Simulation summary

When a neutral La(Fe) center in filled skutterudite Fe₄LaP₁₂ (periodic cell with 34 atoms) is calculated with DFT (PBEsol), the density of electronic states g(E) within roughly 0.4 eV on either side of the Fermi level is 0.152 states/eV per atom. When the calcium zinc bismuth fluoride CaZnBiF (space group No. 129) is calculated with DFT (PBEsol), the cell volume per atom is 20.3 Å³/atom. We ran DFT (PBEsol) on a (0001)-oriented alpha-gallium sesquioxide surface (space group No. 167) (6.7 Å thick film) and found that its avg. NN distance rNN is 1.868 Å, its film thickness measured between the outermost atomic centers is 4.512 Å and its minimum interatomic distance is 1.783 Å. When the strontium hafnium titanium oxide Sr₂HfTiO₆ (space group No. 87) is calculated with WC (remark: doubtful: it includes the strain energy of another functional's geometry), the ΔH_mix relative to SrTiO₃ (I4/mcm) and SrHfO₃ (I4/mcm) is 9.513 meV per atom.